First-principles data

formula; symmetry; system; experimental value; functional; remark; RI; birefringence Δn
geikielite (TiMgO₃); -; structure relaxed with r2SCAN+D4; refractive index = 2.19 (geikielite (hexagonal), mean index); DFT (r2SCAN); of the electrons alone, at long wavelengths; 2.09; 0.271
cubic perovskite TaKO₃; -; -; refractive index = 2.24 (cubic, single crystal, at 623 nm); DFT-PBEsol; of the electrons alone, at long wavelengths; 2.34; 0.000
rock-salt SrO; Fm-3m; on the r2SCAN structure; refractive index = 1.87 (average index); r2SCAN with independent particles and G0W0's gap, at long wavelengths; -; 1.78; 0.000
rock-salt RbF; Fm-3m; -; refractive index = 1.396 (at 589 nm, 298 K); HSE06+D3; of the electrons alone, at long wavelengths; 1.42; 0.000
brown phase CuNd₂BaO₅; -; -; -; RPBE; of the electrons alone, at long wavelengths; 2.36; 0.143
B3 AlAs; -; -; refractive index = 3.178 (zincblende, 298 K, at band-gap photon energy); BLYP; of the electrons alone, at long wavelengths; 3.08; 0.000
wolframite WNiO₄; -; -; -; revPBE; of the electrons alone, at long wavelengths; 2.79; 0.173
Li₂GeO₃; Cmc2₁, No. 36; structure relaxed at the r²SCAN level; refractive index = 1.73 (orthorhombic, at 589 nm); r2SCAN with independent particles and r2SCAN's gap, at long wavelengths; -; 1.73; 0.0309